formula; system; method; remark; result
interstitial C at the coincidence interface of Al3Sc(111) with Si-terminated 3C-SiC(111); areal solute density 1/1.16 nm⁻², commensurate 4:13 surface cells, θ = 13.9°, ε(SiC) = 4.1%, 4.1%; GGA-PBEsol; "not checked against measurements; an idealized interface, with no sites tried inside the SiC"; segregation energy at the most stable site, relative to an interstitial site in bulk Al₃Sc (negative = favourable) -0.48 eV
interstitial N at the Σ5 symmetric tilt grain boundary (210)[001] in Al₃Sc with the L12 (Cu3Au) structure; 1 solute atom per 1.12 nm²; r²SCAN; not checked against measurements; segregation energy at the most stable site, relative to an interstitial site in bulk Al₃Sc (negative = favourable) -0.75 eV
interstitial C at the coincidence interface of Al3Sc(111) with Ti-terminated TiN(111); one solute atom per 0.87 nm², matched at 1:4 surface cells, rotated by 0°, TiN strained by -3.4% and -3.4%; RPBE; "not checked against measurements; an idealized interface, with no sites tried inside the TiN"; segregation energy at the most stable site, relative to an interstitial site in bulk Al₃Sc (negative = favourable) -0.62 eV
H interstitial at the coincidence-lattice interface between Al₃Sc(111) and Ru(0001); most favorable interstitial site, one solute per 0.87 nm² of interface, 3:13 coincidence of surface cells, twist angle 16.1°, in-plane strains of 2.7% and 2.7% in Ru; r²SCAN; "not checked against measurements; an idealized interface, with no sites tried inside the Ru"; ΔE for moving the solute from an interstitial site in bulk Al₃Sc to the segregation site (negative = downhill) -0.64 eV